Relaxed structures from a DFT study of these cases:
- interstitial C in Zr4Al3 (P6/mmm)
- off-center C on Zr's site in Zr4Al3 (P6/mmm)
- C at a vacancy of Al near Al on Zr's site in Zr4Al3 (P6/mmm)
- off-center C on Al's site in Zr4Al3 (P6/mmm)
- interstitial C next to a vacancy of Al in Zr4Al3 (P6/mmm)

They can include metastable forms and reference structures, such as a clean host or a free molecule. Learned potentials proposed many of the starting structures, and made any amorphous part.

A periodic cell (Al81CZr107), relaxed in r2SCAN:
189
Lattice="0 0 16.1512 16.3255 0 0 -8.1627 14.1383 0" pbc="T T T"
Al 2.707 0.017 0.014
Al 8.155 -0.001 0.007
Al 4.029 2.369 0.02
Al 6.79 2.357 0.005
Al 9.535 2.351 0
Al -1.352 7.049 0.014
Al 1.345 7.017 0.02
Al 9.52 7.066 0.002
Al 12.244 7.066 0.007
Al -2.717 9.417 0.012
Al 2.715 9.414 0.005
Al 8.158 9.425 0.002
Al -4.087 11.789 0.012
Al -1.366 11.779 0.008
Al 1.356 11.775 0.007
Al 4.083 11.795 0
Al 9.52 11.784 0.007
Zr 5.423 0.011 1.409
Zr 2.755 4.732 1.351
Zr 8.155 4.71 1.402
Zr 13.589 4.701 1.362
Zr -5.439 9.427 1.404
Zr 0.001 9.404 1.409
Zr 5.436 9.42 1.402
Zr 2.717 14.136 1.398
Zr 8.145 14.131 1.362
Al -0.348 2.941 2.332
Zr 13.499 1.51 2.719
Zr 8.139 1.573 2.691
Zr 2.467 1.808 2.704
Zr 10.888 3.13 2.681
Zr 5.434 3.156 2.695
Zr 0.079 5.945 2.704
Zr 5.461 6.295 2.692
Zr 10.903 6.272 2.685
Zr -2.709 7.818 2.685
Zr 2.729 7.841 2.695
Zr 8.159 7.853 2.69
Zr -2.731 10.991 2.689
Zr 2.711 10.974 2.691
Zr 8.163 11.019 2.685
Zr -5.468 12.597 2.685
Zr -0.011 12.561 2.691
Zr 5.434 12.577 2.681
C 1.25 3.864 2.985
Zr 5.427 0.013 3.973
Zr 10.882 -0.001 3.979
Zr 16.288 0.018 3.955
Zr 8.169 4.713 3.982
Zr 13.601 4.671 3.955
Zr -5.434 9.43 3.972
Zr 0.004 9.406 3.973
Zr 5.445 9.431 3.982
Zr 2.839 4.781 4.077
Al 2.701 0.033 5.348
Al -1.342 7.035 5.348
Al 13.597 -0.001 5.391
Al 14.953 2.349 5.405
Al 4.078 2.378 5.384
Al 6.805 2.359 5.383
Al 9.52 2.354 5.38
Al 12.24 2.351 5.391
Al 5.488 4.725 5.418
Al 10.893 4.709 5.373
Al -4.069 7.058 5.368
Al 1.378 7.056 5.384
Al 4.115 7.103 5.418
Al 6.822 7.08 5.39
Al 9.535 7.071 5.378
Al -2.716 9.415 5.364
Al 2.725 9.426 5.383
Al 8.17 9.435 5.378
Al -6.806 11.798 5.368
Al -4.088 11.792 5.364
Al -1.366 11.779 5.373
Al 1.353 11.775 5.378
Al 4.078 11.781 5.38
Al 6.804 11.791 5.373
Al -0.009 14.136 5.378
Al 1.376 2.382 5.496
Al 0.03 4.714 5.496
Zr 5.43 0.007 6.768
Zr 16.322 0 6.773
Zr 8.174 4.716 6.787
Zr 13.603 4.709 6.773
Zr -5.434 9.43 6.773
Zr 0.001 9.412 6.768
Zr 5.45 9.434 6.787
Zr 2.714 14.134 6.785
Zr 2.726 4.716 6.87
Zr 2.736 1.561 8.102
Zr 8.163 1.567 8.076
Zr 13.602 1.569 8.081
Zr 0 3.142 8.067
Zr 5.454 3.142 8.09
Zr 10.888 3.142 8.073
Zr -0.001 6.302 8.102
Zr 5.454 6.291 8.091
Zr 10.891 6.282 8.07
Zr -2.719 7.852 8.069
Zr 2.727 7.866 8.09
Zr 8.172 7.86 8.076
Zr -2.721 10.996 8.065
Zr 2.718 10.998 8.076
Zr 8.165 11.004 8.07
Zr -5.444 12.57 8.069
Zr -0.002 12.566 8.071
Zr 5.444 12.571 8.073
Zr 0 -0.001 9.364
Zr 10.881 -0.001 9.365
Zr -2.722 4.713 9.364
Zr 2.728 4.717 9.408
Zr 8.167 4.713 9.368
Zr -5.44 9.427 9.357
Zr -0.001 9.429 9.36
Zr 5.444 9.429 9.368
Zr -2.718 14.136 9.36
Al 13.604 0 10.764
Al 4.088 2.349 10.776
Al 1.359 2.35 10.759
Al 6.805 2.353 10.772
Al 9.524 2.355 10.769
Al 12.244 2.356 10.764
Al 14.961 2.354 10.762
Al -0.006 4.715 10.759
Al 5.451 4.712 10.776
Al 10.883 4.713 10.766
Al -4.083 7.072 10.764
Al -1.365 7.075 10.765
Al 1.358 7.079 10.776
Al 4.085 7.077 10.776
Al 6.806 7.071 10.771
Al 9.525 7.071 10.765
Al -2.722 9.428 10.763
Al 2.719 9.43 10.772
Al 8.165 9.427 10.765
Al -6.801 11.779 10.764
Al -4.08 11.78 10.763
Al -1.361 11.781 10.766
Al 1.359 11.783 10.77
Al 4.08 11.784 10.769
Al 6.802 11.781 10.766
Al -5.439 14.131 10.765
Al 0 14.136 10.77
Zr 10.895 0.006 12.173
Zr 2.711 4.707 12.166
Zr 8.162 4.711 12.172
Zr 13.598 4.716 12.164
Zr -5.443 9.425 12.17
Zr -0.002 9.43 12.176
Zr 5.44 9.425 12.172
Zr -2.718 14.134 12.176
Zr 8.162 14.131 12.164
Zr 2.713 1.552 13.447
Zr 13.589 1.562 13.449
Zr 0.006 3.145 13.408
Zr -0.02 6.286 13.447
Zr 8.158 1.567 13.464
Zr 5.445 3.138 13.459
Zr 10.889 3.138 13.463
Zr 5.442 6.284 13.459
Zr 10.881 6.283 13.458
Zr -2.729 7.853 13.456
Zr 2.719 7.86 13.459
Zr 8.162 7.854 13.459
Zr -2.721 10.997 13.465
Zr 2.715 10.994 13.464
Zr 8.16 10.995 13.458
Zr -5.447 12.561 13.456
Zr -0.003 12.566 13.465
Zr 5.441 12.574 13.463
Zr 2.686 4.693 14.709
Zr 13.557 4.767 14.729
Zr 8.187 14.07 14.729
Zr 5.432 0.006 14.766
Zr 10.886 0.001 14.755
Zr 8.151 4.71 14.753
Zr -5.441 9.426 14.754
Zr 0 9.415 14.766
Zr 5.433 9.417 14.753
Al 1.291 2.336 16.037
Al -0.053 4.663 16.037
Al 13.628 0.034 16.142
Al 12.285 2.36 16.142
Al 5.44 4.712 16.141
Al 10.871 4.707 16.149
Al 4.08 7.068 16.141
Al 6.802 7.069 16.148
Al 6.791 11.773 16.149

A periodic cell (Al81CZr107), relaxed in r2SCAN:
189
Lattice="0 0 16.1512 16.3255 0 0 -8.1627 14.1383 0" pbc="T T T"
Al 2.715 0.014 0.003
Al 8.165 0.001 0.001
Al 4.07 2.362 0.009
Al 6.803 2.36 0.002
Al 5.438 4.713 0.005
Al -4.062 7.047 0.002
Al -1.351 7.058 0.003
Al 1.36 7.056 0.009
Al 4.079 7.066 0.005
Al 6.805 7.07 0.005
Al 9.535 7.067 0.004
Al -2.717 9.418 0.006
Al 2.725 9.425 0.002
Al 8.166 9.437 0.004
Al -6.812 11.81 0.002
Al -4.086 11.789 0.006
Al -1.359 11.783 0.002
Al 1.362 11.784 0.001
Zr 5.437 0.008 1.406
Zr 10.927 0.025 1.375
Zr 0.004 0.07 1.398
Zr -2.659 4.681 1.398
Zr 2.691 4.696 1.417
Zr 8.179 4.708 1.4
Zr -5.439 9.427 1.404
Zr 0.005 9.417 1.406
Zr 5.446 9.442 1.4
Zr 2.706 1.587 2.692
Zr 8.176 1.575 2.684
Zr 13.632 1.587 2.685
Zr 5.436 3.142 2.693
Zr 10.931 3.132 2.679
Zr 0.006 6.263 2.692
Zr 5.435 6.28 2.691
Zr 10.915 6.272 2.682
Zr -2.702 7.836 2.689
Zr 2.718 7.849 2.693
Zr 8.169 7.858 2.686
Zr -2.718 10.998 2.691
Zr 2.731 11.006 2.684
Zr 8.169 11.029 2.682
Zr -5.449 12.593 2.689
Zr 0.006 12.571 2.688
Zr 5.457 12.613 2.679
Al 0.069 3.182 2.848
Zr 5.434 0.011 3.975
Zr 10.913 0.017 3.963
Zr 0.005 0.053 3.971
Zr -2.672 4.691 3.971
Zr 2.7 4.701 3.995
Zr 8.173 4.714 3.973
Zr -5.436 9.429 3.978
Zr 0.005 9.413 3.975
Zr 5.448 9.434 3.973
Al 2.72 0.009 5.383
Al 8.17 0.002 5.374
Al 13.617 0.013 5.376
Al 1.375 2.355 5.443
Al 4.08 2.361 5.382
Al 6.807 2.36 5.376
Al 9.535 2.36 5.371
Al 12.261 2.36 5.376
Al 0.006 4.726 5.443
Al 5.443 4.714 5.381
Al 10.901 4.712 5.371
Al -4.07 7.064 5.376
Al -1.354 7.064 5.383
Al 1.364 7.066 5.382
Al 4.083 7.069 5.381
Al 6.807 7.072 5.375
Al 9.532 7.07 5.372
Al -2.717 9.424 5.379
Al 2.726 9.428 5.376
Al 8.168 9.433 5.372
Al -6.801 11.794 5.376
Al -4.081 11.786 5.379
Al -1.356 11.784 5.376
Al 1.366 11.787 5.374
Al 4.09 11.791 5.371
Al 6.81 11.797 5.371
Al 14.962 2.354 5.458
Zr 0.004 0.003 6.787
Zr 5.44 0.005 6.781
Zr 10.894 0.006 6.778
Zr -2.716 4.714 6.787
Zr 2.726 4.716 6.798
Zr 8.169 4.716 6.778
Zr -5.44 9.427 6.782
Zr 0.003 9.421 6.781
Zr 5.448 9.429 6.778
Zr 2.73 1.566 8.096
Zr 8.164 1.57 8.069
Zr 13.597 1.567 8.097
Zr 0 3.142 8.08
Zr 5.444 3.144 8.078
Zr 10.884 3.145 8.071
Zr 0.001 6.294 8.096
Zr 5.445 6.285 8.075
Zr 10.886 6.284 8.072
Zr -2.721 7.854 8.078
Zr 2.724 7.856 8.078
Zr 8.165 7.856 8.073
Zr -2.719 10.998 8.074
Zr 2.721 10.998 8.069
Zr 8.165 10.999 8.072
Zr -5.442 12.568 8.078
Zr 0 12.568 8.068
Zr 5.444 12.566 8.071
Zr 5.44 -0.001 9.366
Zr 16.323 0.001 9.374
Zr 2.718 4.711 9.377
Zr 8.162 4.713 9.361
Zr 13.604 4.71 9.374
Zr -5.441 9.426 9.365
Zr -0.002 9.424 9.366
Zr 5.442 9.425 9.361
Zr 2.715 14.135 9.363
Al 2.715 -0.001 10.776
Al 1.35 2.354 10.791
Al 4.076 2.356 10.777
Al 6.798 2.356 10.768
Al 9.517 2.356 10.763
Al 12.234 2.357 10.767
Al 14.961 2.354 10.775
Al -0.007 4.705 10.791
Al 5.439 4.713 10.77
Al 10.881 4.712 10.766
Al -1.364 7.065 10.776
Al 1.358 7.065 10.777
Al 4.08 7.067 10.77
Al 6.801 7.069 10.769
Al 9.523 7.069 10.768
Al 12.242 7.068 10.771
Al -2.723 9.424 10.772
Al 2.719 9.422 10.768
Al 8.162 9.425 10.768
Al -4.084 11.781 10.772
Al -1.363 11.78 10.769
Al 1.356 11.778 10.765
Al 4.078 11.777 10.763
Al 6.8 11.78 10.766
Al 9.521 11.781 10.771
Al -0.006 14.136 10.765
Al 5.437 14.129 10.767
Zr 5.436 -0.001 12.175
Zr 2.711 4.707 12.178
Zr 8.161 4.711 12.172
Zr 13.594 4.709 12.184
Zr -5.443 9.425 12.173
Zr -0.004 9.42 12.175
Zr 5.439 9.425 12.172
Zr 2.704 14.129 12.161
Zr 8.154 14.131 12.184
Zr 2.704 1.569 13.465
Zr 8.158 1.573 13.458
Zr 13.599 1.568 13.477
Zr -0.045 3.116 13.533
Zr 5.436 3.145 13.462
Zr 10.869 3.142 13.453
Zr -0.01 6.27 13.465
Zr 5.44 6.283 13.464
Zr 10.886 6.279 13.463
Zr -2.722 7.845 13.467
Zr 2.721 7.848 13.462
Zr 8.165 7.856 13.463
Zr -2.724 10.995 13.465
Zr 2.72 10.991 13.458
Zr 8.16 11 13.463
Zr -5.45 12.571 13.467
Zr -0.003 12.566 13.461
Zr 5.434 12.555 13.453
Zr 2.712 14.133 14.733
Zr 5.433 0.003 14.754
Zr 16.273 0.082 14.785
Zr 13.649 4.626 14.785
Zr 2.701 4.701 14.76
Zr 8.171 4.714 14.752
Zr -5.441 9.426 14.752
Zr -0.002 9.416 14.754
Zr 5.447 9.432 14.752
C 14.431 2.048 15.487
Al 13.649 0.089 16.119
Al 1.37 2.365 16.137
Al 9.537 2.356 16.139
Al 12.343 2.35 16.119
Al 0.012 4.716 16.137
Al 10.917 4.698 16.137
Al 4.088 11.794 16.139
Al 6.806 11.818 16.137

A periodic cell (Al80CZr108), relaxed in r2SCAN:
189
Lattice="0 0 16.1512 16.3255 0 0 -8.1627 14.1383 0" pbc="T T T"
Al 8.16 -0.001 0
Al 13.596 0.003 0.02
Al 12.243 2.347 0.02
Al 6.799 2.355 -0.001
Al 9.53 2.353 0.005
Al 10.884 4.708 -0.001
Al 6.802 7.069 -0.002
Al 9.525 7.065 0.002
Al 2.719 9.423 -0.001
Al 8.16 9.429 0.002
Al -1.363 11.78 -0.001
Al 1.358 11.78 0
Al 4.082 11.789 0.005
Al 6.798 11.784 -0.001
Zr 5.429 0.006 1.398
Zr 10.884 0 1.408
Zr 2.693 4.697 1.374
Zr 8.156 4.712 1.402
Zr 13.596 4.703 1.404
Zr -5.443 9.425 1.403
Zr -0.002 9.412 1.398
Zr 5.438 9.42 1.402
Zr 8.15 14.136 1.404
Zr 13.567 1.549 2.73
Zr 2.694 1.577 2.682
Zr 8.155 1.568 2.692
Zr 0.001 3.142 2.683
Zr 5.434 3.14 2.685
Zr 10.891 3.138 2.693
Zr -0.008 6.257 2.682
Zr 5.438 6.281 2.689
Zr 10.884 6.278 2.689
Zr -2.725 7.842 2.684
Zr 2.715 7.849 2.685
Zr 8.16 7.853 2.692
Zr -2.725 10.994 2.687
Zr 2.715 10.991 2.692
Zr 8.158 10.999 2.689
Zr -5.455 12.57 2.684
Zr -0.004 12.565 2.69
Zr 5.442 12.576 2.693
Zr 5.437 0 3.975
Zr 10.887 0.002 3.989
Zr 2.704 4.703 3.969
Zr 8.158 4.711 3.98
Zr 13.599 4.71 3.974
Zr -0.003 9.422 3.975
Zr 5.438 9.422 3.98
Zr 10.881 9.424 3.98
Zr 8.157 14.135 3.974
Al 2.715 0 5.377
Al 13.603 -0.001 5.394
Al 1.354 2.355 5.382
Al 4.075 2.356 5.376
Al 6.798 2.355 5.381
Al 9.52 2.355 5.384
Al 12.242 2.355 5.394
Al 14.961 2.354 5.382
Al -0.004 4.708 5.382
Al 5.437 4.711 5.379
Al 10.881 4.712 5.386
Al -1.364 7.064 5.377
Al 1.357 7.064 5.376
Al 4.078 7.065 5.379
Al 6.799 7.067 5.382
Al 9.521 7.068 5.384
Al 12.242 7.067 5.382
Al -2.724 9.423 5.379
Al 2.718 9.422 5.381
Al 8.16 9.424 5.384
Al -4.085 11.781 5.379
Al -1.363 11.78 5.381
Al 1.357 11.78 5.384
Al 4.079 11.78 5.384
Al 6.8 11.78 5.386
Al 9.52 11.781 5.382
Al -0.003 14.136 5.384
Zr 5.438 0 6.782
Zr -2.723 4.714 6.787
Zr 2.719 4.712 6.784
Zr 8.162 4.712 6.786
Zr -0.002 9.423 6.782
Zr 5.44 9.425 6.786
Zr 10.882 9.424 6.786
Zr -8.163 14.136 6.787
Zr 2.717 14.136 6.796
Zr 2.721 1.571 8.073
Zr 8.163 1.571 8.078
Zr 13.606 1.572 8.089
Zr 0 3.142 8.082
Zr 5.442 3.142 8.073
Zr 10.886 3.141 8.082
Zr 0 6.284 8.073
Zr 5.442 6.284 8.073
Zr 10.885 6.282 8.078
Zr -2.721 7.853 8.075
Zr 2.721 7.855 8.073
Zr 8.163 7.855 8.077
Zr -2.721 10.996 8.075
Zr 2.721 10.997 8.078
Zr 8.162 10.998 8.078
Zr -5.443 12.568 8.075
Zr 0 12.567 8.076
Zr 5.442 12.569 8.082
Zr 0.001 0.004 9.373
Zr 5.444 0.001 9.363
Zr 10.888 0.003 9.374
Zr -2.717 4.711 9.373
Zr 2.725 4.715 9.367
Zr 8.167 4.714 9.369
Zr -5.441 9.426 9.367
Zr 0.002 9.427 9.363
Zr 5.445 9.429 9.369
Al 2.723 0.002 10.766
Al 8.167 0.001 10.77
Al 13.613 0.009 10.79
Al -1.356 2.359 10.776
Al 1.369 2.357 10.769
Al 4.087 2.357 10.764
Al 6.808 2.357 10.768
Al 9.531 2.358 10.776
Al 12.256 2.359 10.79
Al 0.004 4.72 10.769
Al 5.449 4.715 10.766
Al 10.891 4.712 10.776
Al -4.078 7.069 10.772
Al -1.358 7.07 10.766
Al 1.364 7.074 10.764
Al 4.087 7.074 10.766
Al 6.807 7.072 10.769
Al 9.527 7.07 10.772
Al -2.719 9.426 10.769
Al 2.724 9.43 10.768
Al 8.165 9.429 10.772
Al -6.801 11.785 10.772
Al -4.08 11.783 10.769
Al -1.358 11.783 10.769
Al 1.364 11.785 10.77
Al 4.086 11.788 10.776
Al 6.806 11.789 10.776
Zr 0.01 0.004 12.189
Zr 5.444 0.003 12.17
Zr 10.896 0.007 12.179
Zr -2.712 4.72 12.189
Zr 2.736 4.722 12.162
Zr 8.171 4.714 12.173
Zr -5.44 9.427 12.171
Zr 0.004 9.427 12.17
Zr 5.447 9.432 12.173
Zr 2.736 1.573 13.454
Zr 8.169 1.57 13.461
Zr 13.642 1.593 13.52
Zr -0.002 3.141 13.491
Zr 5.448 3.14 13.456
Zr 10.908 3.138 13.479
Zr 0.009 6.296 13.454
Zr 5.445 6.285 13.458
Zr 10.892 6.278 13.468
Zr -2.717 7.85 13.461
Zr 2.722 7.861 13.456
Zr 8.168 7.858 13.461
Zr -2.722 10.996 13.461
Zr 2.723 11.003 13.461
Zr 8.162 11.006 13.468
Zr -5.444 12.573 13.461
Zr 0.002 12.568 13.46
Zr 5.451 12.59 13.479
Zr 5.435 0.002 14.749
Zr 2.734 4.72 14.732
Zr 8.166 4.714 14.749
Zr -5.443 9.425 14.75
Zr -0.002 9.419 14.749
Zr 5.445 9.428 14.749
Zr 10.891 0.004 14.753
Zr -0.04 0.087 14.788
Zr -2.666 4.635 14.788
C -0.797 2.682 15.533
Al 2.699 0.013 16.135
Al 1.276 2.365 16.132
Al 4.074 2.359 16.137
Al -0.035 4.635 16.132
Al 5.44 4.713 16.149
Al -1.36 7.044 16.135
Al 1.359 7.061 16.137
Al 4.081 7.068 16.149
Al 12.251 7.053 16.147
Al -2.723 9.419 16.149
Al -4.088 11.783 16.149
Al 9.513 11.796 16.147

A periodic cell (Al80CZr108), relaxed in r2SCAN:
189
Lattice="0 0 16.1512 16.3255 0 0 -8.1627 14.1383 0" pbc="T T T"
Al 2.701 0.008 0.019
Al 8.171 0.005 0
Al 13.677 0.098 0.033
Al 1.239 2.343 0.033
Al 4.057 2.354 0.005
Al 6.795 2.357 -0.001
Al 5.431 4.709 0.002
Al 10.887 4.711 0.004
Al -4.074 7.056 0.011
Al -1.361 7.066 0.004
Al 4.073 7.064 0
Al 6.797 7.066 0
Al 9.523 7.067 -0.001
Al -2.719 9.425 -0.001
Al 2.724 9.432 -0.001
Al 8.161 9.427 0.001
Al -6.804 11.784 -0.001
Al -4.082 11.784 0.001
Al -1.356 11.785 0
Al 1.369 11.789 0.002
Al 4.096 11.802 0.005
Al 6.806 11.803 0.019
C -1.177 2.039 1.168
Zr -0.027 0.047 1.399
Zr 5.44 0 1.402
Zr 10.916 0.011 1.402
Zr -2.646 4.583 1.353
Zr 2.695 4.69 1.402
Zr 8.164 4.714 1.399
Zr -5.438 9.419 1.398
Zr -0.002 9.425 1.399
Zr 5.443 9.427 1.402
Zr 2.725 1.562 2.696
Zr 8.162 1.572 2.69
Zr 13.593 1.556 2.687
Zr 0.019 3.144 2.687
Zr 5.441 3.139 2.69
Zr 10.889 3.147 2.68
Zr -0.007 6.282 2.68
Zr 5.438 6.281 2.691
Zr 10.89 6.272 2.684
Zr -2.714 7.843 2.684
Zr 2.72 7.856 2.69
Zr 8.164 7.854 2.69
Zr -2.721 10.995 2.69
Zr 2.723 10.995 2.69
Zr 8.168 10.992 2.696
Zr -5.44 12.561 2.696
Zr 0.004 12.57 2.691
Zr 5.448 12.559 2.696
Zr 5.442 -0.001 3.98
Zr -2.725 4.72 3.96
Zr 2.726 4.715 3.986
Zr 8.163 4.712 3.978
Zr -5.439 9.42 3.978
Zr 0.001 9.424 3.978
Zr 5.443 9.425 3.98
Zr -8.148 14.113 4.021
Zr 2.716 14.135 3.986
Al 8.162 0 5.384
Al -1.36 2.356 5.386
Al 1.366 2.353 5.384
Al 4.084 2.355 5.385
Al 6.803 2.356 5.382
Al 9.524 2.356 5.379
Al 12.241 2.359 5.386
Al -0.001 4.717 5.386
Al 5.443 4.712 5.384
Al 10.884 4.711 5.379
Al -4.08 7.066 5.378
Al -1.36 7.068 5.379
Al 1.36 7.069 5.379
Al 4.082 7.07 5.384
Al 6.803 7.067 5.381
Al 9.525 7.066 5.38
Al -2.719 9.423 5.38
Al 2.721 9.425 5.382
Al 8.164 9.421 5.386
Al -6.798 11.774 5.39
Al -4.078 11.778 5.386
Al -1.359 11.78 5.381
Al 1.361 11.78 5.384
Al 4.081 11.779 5.385
Al 6.803 11.775 5.391
Al -5.436 14.134 5.391
Al 5.442 14.132 5.384
Zr 0.001 -0.001 6.793
Zr -2.72 4.71 6.776
Zr 2.722 4.712 6.784
Zr 8.164 4.712 6.783
Zr -5.441 9.424 6.784
Zr 0 9.424 6.783
Zr 5.442 9.424 6.787
Zr -2.719 14.137 6.787
Zr 2.72 14.137 6.784
Zr 2.723 1.571 8.077
Zr 8.161 1.572 8.076
Zr 13.602 1.572 8.067
Zr 0 3.145 8.067
Zr 5.443 3.142 8.077
Zr 10.883 3.143 8.072
Zr -0.001 6.285 8.072
Zr 5.441 6.283 8.077
Zr 10.884 6.284 8.072
Zr -2.721 7.855 8.072
Zr 2.721 7.856 8.076
Zr 8.162 7.852 8.075
Zr -2.719 10.996 8.075
Zr 2.72 10.995 8.077
Zr 8.164 10.991 8.079
Zr -5.438 12.564 8.079
Zr 0 12.568 8.077
Zr 5.44 12.566 8.077
Zr 5.442 0.001 9.368
Zr 10.88 0 9.362
Zr -2.726 4.721 9.359
Zr 2.723 4.716 9.362
Zr 8.16 4.713 9.365
Zr -5.442 9.426 9.365
Zr 0.001 9.428 9.365
Zr 5.441 9.426 9.368
Zr -8.16 14.134 9.361
Al 2.722 0.001 10.77
Al 8.164 0.002 10.77
Al 13.604 0.002 10.754
Al -1.362 2.36 10.753
Al 1.359 2.358 10.754
Al 4.078 2.357 10.773
Al 6.8 2.357 10.772
Al 9.522 2.358 10.768
Al 12.242 2.36 10.752
Al -0.002 4.716 10.752
Al 5.438 4.713 10.771
Al 10.88 4.717 10.764
Al -4.084 7.074 10.764
Al -1.362 7.074 10.764
Al 1.36 7.071 10.768
Al 4.08 7.069 10.77
Al 6.8 7.069 10.771
Al 9.521 7.071 10.768
Al -2.721 9.429 10.768
Al 2.721 9.428 10.772
Al 8.162 9.425 10.769
Al -6.801 11.78 10.767
Al -4.08 11.782 10.769
Al -1.359 11.784 10.771
Al 1.362 11.785 10.771
Al 4.082 11.785 10.773
Al 6.801 11.781 10.77
Zr 5.442 0.003 12.175
Zr 10.896 0.01 12.173
Zr -2.727 4.723 12.157
Zr 2.706 4.707 12.173
Zr 8.157 4.714 12.171
Zr -5.443 9.427 12.171
Zr 0.002 9.431 12.171
Zr 5.439 9.427 12.175
Zr -8.16 14.133 12.152
Zr 13.586 1.575 13.403
Zr 0.006 3.16 13.403
Zr 2.689 1.57 13.466
Zr 8.159 1.572 13.461
Zr 5.436 3.141 13.465
Zr 10.895 3.15 13.451
Zr -0.013 6.278 13.451
Zr 5.436 6.282 13.464
Zr 10.884 6.285 13.459
Zr -2.722 7.855 13.459
Zr 2.722 7.858 13.461
Zr 8.158 7.855 13.461
Zr -2.719 11.001 13.461
Zr 2.725 11.001 13.465
Zr 8.162 11.005 13.463
Zr -5.449 12.572 13.463
Zr 0.004 12.572 13.464
Zr 5.459 12.595 13.466
Zr 8.154 4.712 14.748
Zr -2.751 4.765 14.715
Zr -5.443 9.427 14.746
Zr 0.004 9.433 14.748
Zr -8.14 14.099 14.716
Zr 5.44 0.004 14.751
Zr 10.924 0.023 14.759
Zr 2.681 4.689 14.759
Zr 5.439 9.429 14.751
Al 9.534 2.359 16.147
Al 12.262 2.37 16.126
Al -0.021 4.704 16.126
Al 1.353 7.061 16.147
